First-principles data

According to r²SCAN-D4//ωB97X-D3(BJ), the protolysis reaction RhF6(g) + CH3CH(CH3)OH(g) → Rh(CH3CH(CH3)O)F5(g) + HF(g) (remark: the same calculation in ωB97M-V missed its lab check on transition metals' reaction enthalpies; spin-contaminated; a ground state's spin is unsure; a species has a lower, rearranged form) has a ΔH_rxn at 298 K of -67.1 kJ/mol.

At the TASK level, near-interfacial oxygen vacancy in the Al2O3/Si(001) system (depth 0.5 Å in the amorphous Al2O3 from interface 2, the bottom (001) face of Si against Al2O3, site with 1 Al + 1 Si neighbours) (remark: one site in one model; one charge is only metastable; includes a wider rearrangement of the stack; not converged with the cell's size; a lower structure may be missing; the same calculation in HSE06 missed its lab check) shows a (+2/0) charge transition level above the Si VBM of -0.71 eV.